Computed values

r2SCAN run on am-InGaZnO4, Zn atom (bonded to 4 O; 3.30 Å from the defect) at an O vacancy holding one H (charge +1; as H on metal; the missing O was bonded to 2 In, 1 Ga and 1 Zn; nearest metals Ga at 1.7 Å, In at 2.4 Å, Zn at 2.6 Å, In at 2.8 Å and Zn at 3.2 Å) (remark: not checked against measurements; a learned potential made the glass; without the cell's charged background, about 0.2 eV higher per unit of positive charge; with the core hole its sign may differ) finished: Zn 1s binding energy shift in the initial-state approximation, relative to the Zn mean in the pristine film = -0.07 eV, defect-induced initial-state shift in the Zn 1s binding energy of the same atom = 0.05 eV